Within B3LYP-D4/C-PCM, the first transition state in the aqueous cleavage of the Sc-O bond of ScCl2(H2O)-OSc(OH)2(H2O) (a cluster model of Sc2O3) by HCl (3 further explicit waters, etchant at 1 mol/L, its parts already together, a path on which the metal first binds the new group; at this point: Sc-Cl forms) is found to have a r(Sc–O_leaving) of 2.044 Å, an absolute value of the imaginary frequency of 81 1/cm, a forming Sc–Cl bond distance of 3.299 Å and an angle of the bond being formed to the leaving-group bond of 76 degrees.

the gas-phase protolysis Sc(MeCp)3 + CH3OH → Sc(CH3O)(MeCp)2 + MeCpH (MeCpH: 1-methylcyclopentadiene) was studied in ωB97X-D3(BJ), where its length of the new scandium–oxygen bond in the first reaction product equals 1.90 Å, its MBO(Sc–O) for the new bond in the first product equals 0.88, its partial atomic charge (Hirshfeld) on Sc in product 1 equals 0.48 e, its interatomic distance R(H-C) of the newly created bond in the second product equals 1.11 Å and its Mayer's bond order for the new hydrogen-carbon bond in the second-listed product equals 0.92.